| formula | space group | functional | remark | result |
|---|---|---|---|---|
| Ti2Al | P63/mmc | GGA-PBEsol | - | formation energy per atom -0.32 eV atom⁻¹ |
| Ti4As5 | I4/m | MS-B86bl | doubtful: it includes the strain energy of another functional's geometry | formation energy per atom -0.76 eV atom⁻¹ |
| W2CrMo3 | Amm2 | RPA@r²SCAN | - | WCr2–WMo2 mixing energy (I4/mmm endmembers as reference) 10.71 meV/atom |
| CuGa4AlTe8 | P-42m | PET-OMat-S (machine-learned potential) | - | lowest q = 0 optical phonon frequency ν_opt (minus sign if imaginary) 42.44 cm-1 |
| WGeSi | C2/c | r²SCAN | - | electronic density of states near the Fermi level (within about 0.2 eV) 0.357 states/eV per atom; orientationally averaged unscreened plasma frequency 3.544 eV; (ρλ)_avg over directions 20.00 10⁻¹⁶ Ω m² |
| aluminum monoselenide | R-3m | HSE06+D3(BJ) | without LO-TO splitting | highest phonon wavenumber at q = 0 (without LO–TO splitting) 480 cm-1 |
| TiRu2Ge | P4/mmm | r²SCAN | - | V/N 13.8 Å^3/atom |
| LaTi3 | P-6m2 | r²SCAN+SOC | - | electronic density of states near the Fermi level (within about 0.2 eV) 1.096 states/eV per atom |